Computed values

Q: What does r²SCAN+rVV10 give for a free-standing β-Ga2O3 (010) slab (C2/m phase) with 10 cation layers (NH3 adsorbed on both surfaces at 3 per 69 Å² each, indexed to lattice parameters 12.2, 3.0 and 5.8 Å) (remark: not checked against measurements)?
A: The mean bond length of NH2 bound to 2 cations (at the surface) is 1.98 Å, the mean Bader charge of NH2 bound to 2 cations (at the surface) is -0.47 e, the mean bond length of NH3 bound to 1 cation (at the surface) is 2.08 Å, the mean Bader charge of NH3 bound to 1 cation (at the surface) is 0.08 e, the mean bond length of O bound to 2 cations (at the surface) is 1.86 Å and the mean Bader charge of O bound to 2 cations (at the surface) is -1.29 e.